DFT results

When rhombohedral sodium trichloride in R-3m, #166 (+1% uniaxial strain along [1-100], other dimensions held) is calculated with r²SCAN, the theoretical electronic band gap is 2.4 eV. We ran r²SCAN+D3(BJ) on monoclinic C18H8N4O2 in C2/m, #12 (remark: doubtful) and found that its m_e* is 1.46 m0. We ran GGA-PBEsol on CoAg4Cu3 in P3m1 and found that its lattice parameter along the a axis is 2.721 Å, its unit-cell parameter c is 17.56 Å, its mass per unit volume is 10.04 g/cm³ and its average nearest-neighbour interatomic distance is 2.646 Å. When Al3GaNPAs2 in Cm is calculated with DFT-LDA (remark: doubtful: it includes the strain energy of another functional's geometry), the formation energy is -0.6 eV/atom. We ran r²SCAN on orthorhombic CuInSbTe4 in Imma, #74 and found that its mass per unit volume is 6.267 g/cm³, its average nearest-neighbour interatomic distance is 2.696 Å, its lattice parameter along the a axis is 8.331 Å, its unit-cell parameter b is 8.466 Å, its unit-cell parameter c is 12.18 Å and its average first-shell bond length around the Te site is 2.584 Å. We ran GGA-PBEsol on rhombohedral Mg2RhCuO6 in R3, #146 (+3% uniaxial strain along [11-20]) (remark: doubtful: the average over energy may be far from the value at the Fermi level itself, and can even change the other way) and found that its DOS within ~0.2 eV of E_F is 0.666 states/eV per atom. When orthorhombic BaCaMg2Bi4 in Imma, #74 is calculated with r²SCAN, the atomic volume is 33 Å³ per atom. When CuCo3Au3In3 in P3m1 is calculated with GGA-PBEsol, the atomic volume is 17 Å³ per atom. We ran r²SCAN on WAs in Cmcm (+3% biaxial strain in the (001) plane, other dimensions held) and found that its average nearest-neighbour interatomic distance is 2.602 Å, its minimum first-shell coordination distance d_min of As is 2.582 Å and its longest As–X distance (X = first-shell neighbor) is 2.957 Å. We ran PET-OMat-S (machine-learned potential) on orthorhombic MnPd5Co6 in Cmmm, #65 and found that its bulk modulus is 110 GPa. When trigonal RuNiCuAl2 in P3m1, #156 (at 3 GPa) is calculated with GGA-PBEsol (remark: doubtful: the average over energy may be far from the value at the Fermi level itself, and can even change the other way), the DOS within ~0.2 eV of E_F is 0.428 states/eV per atom. When cubic CaLa2O4 in Fd-3m, #227 is calculated with BEEF-vdW, the theoretical electronic band gap is 4.0 eV. When TaFe4Hg in F-43m is calculated with MACE-MPA-0 (machine-learned potential), the polycrystalline longitudinal sound velocity is 5.133 km s⁻¹, the aggregate shear-wave velocity V_S is 2.632 km s⁻¹ and the Debye temperature from elastic wave velocities is 366.1 K. We ran r²SCAN on orthorhombic Cd2LaRh in Cmcm, #63 (+3% uniaxial strain along [010], other dimensions held) and found that its DOS within ~0.2 eV of E_F is 0.527 states/eV per atom, its E(ε) − E(0) is 8.013 meV/atom and its uniaxial stress (tension positive) is 3.892 GPa. We ran r²SCAN on monoclinic Zr3Pd2Ni2Bi2P2 in Pm, #6 and found that its DOS within ~0.4 eV of E_F is 0.392 states/eV per atom. When triclinic C4H10Se in P1, #1 is calculated with r²SCAN+D3(BJ) (remark: doubtful), the lattice parameter along the a axis is 4.988 Å and the unit-cell parameter c is 10.57 Å.